Calculations on a neutral W-on-Mo antisite (site 1 of 2) in WMo3Te8 (Imm2) (24-atom cell) with rev-vdW-DF2 yield an avg. 1NN radial relaxation around the defect (+ outward, − inward) of 0.003 Å and a greatest distance moved by any host atom of 0.004 Å. With PBEsol, we obtain for neutral V_As in As2Li2Mg3Se (P4/mmm, #123) (periodic cell with 32 atoms) an avg. 1NN radial relaxation around the defect (+ outward, − inward) of 0.181 Å and a greatest distance moved by any host atom of 0.513 Å. With rev-vdW-DF2, we obtain for neutral V_Mo in 3R-molybdenum(IV) sulfide (R3m, #160) (biaxially strained by -1% in the (0001) plane, cell of 36 atoms) an avg. 1NN radial relaxation around the defect (+ outward, − inward) of -0.012 Å and a greatest distance moved by any host atom of 0.040 Å. With LDA, we obtain for neutral V_Ga (site 2 of 3) in AlGaP2 (P3m1, #156) (periodic cell with 36 atoms) an avg. 1NN radial relaxation around the defect (+ outward, − inward) of -0.215 Å and a greatest distance moved by any host atom of 0.244 Å. Calculations on neutral V_Sc (site 2 of 2) in AlN4Sc3 (P4/mmm, #123) (periodic cell with 32 atoms) with PBEsol yield an avg. 1NN radial relaxation around the defect (+ outward, − inward) of 0.123 Å and a greatest distance moved by any host atom of 0.179 Å. Calculations on neutral Ag_Cs (3-fold site) in AgCs5Se3 (P31m, #157) (periodic cell with 27 atoms) with PBE yield an avg. 1NN radial relaxation around the defect (+ outward, − inward) of -0.730 Å and a greatest distance moved by any host atom of 0.757 Å. With PBEsol, we obtain for neutral V_O (site 2 of 6) in GaInO6Zn3 (R3m, #160) (periodic cell with 33 atoms) an avg. 1NN radial relaxation around the defect (+ outward, − inward) of -0.132 Å and a greatest distance moved by any host atom of 0.237 Å. With PBE, we obtain for neutral V_Nb in C4NbTa3 (Cmmm, #65) (periodic cell with 32 atoms) an avg. 1NN radial relaxation around the defect (+ outward, − inward) of 0.021 Å and a greatest distance moved by any host atom of 0.078 Å. With PBEsol, we obtain for neutral V_In in CIn2NTi4 (P-3m1, #164) (periodic cell with 32 atoms) an avg. 1NN radial relaxation around the defect (+ outward, − inward) of -0.001 Å and a greatest distance moved by any host atom of 0.039 Å. Calculations on neutral V_In in corundum-type indium sesquioxide (R-3c, #167) (periodic cell with 30 atoms) with PBEsol yield an avg. 1NN radial relaxation around the defect (+ outward, − inward) of 0.204 Å and a greatest distance moved by any host atom of 0.235 Å. Calculations on a neutral Ge-on-Si antisite (site 1 of 5) in Ge3Si5 (Cm) (32-atom cell) with PBEsol yield an avg. 1NN radial relaxation around the defect (+ outward, − inward) of 0.040 Å and a greatest distance moved by any host atom of 0.040 Å. Calculations on a neutral Ag vacancy in hexagonal Ag2O (P-3m1) (27-atom cell) with PBE yield an avg. 1NN radial relaxation around the defect (+ outward, − inward) of 0.150 Å and a greatest distance moved by any host atom of 0.152 Å. With PBE+D3(BJ), we obtain for a neutral S-on-Se antisite (site 1 of 2) in Ga2SeS (P3m1) (32-atom cell) an avg. 1NN radial relaxation around the defect (+ outward, − inward) of -0.030 Å and a greatest distance moved by any host atom of 0.030 Å. Calculations on neutral Te_In in Ga3InSe3Te (P3m1, #156) (-0.75% biaxial strain in the (0001) plane of the ordered structure, 32-atom supercell) with PBE+D3(BJ) yield an avg. 1NN radial relaxation around the defect (+ outward, − inward) of 0.198 Å and a greatest distance moved by any host atom of 1.128 Å. With PBEsol, we obtain for a neutral Mo-on-Ti antisite in TiMoN2 (P-3m1) (36-atom cell) an avg. 1NN radial relaxation around the defect (+ outward, − inward) of 0.022 Å and a greatest distance moved by any host atom of 0.025 Å. With PBEsol, we obtain for neutral V_Pt in L12-ordered Fe3Pt (periodic cell with 32 atoms) an avg. 1NN radial relaxation around the defect (+ outward, − inward) of -0.062 Å and a greatest distance moved by any host atom of 0.074 Å.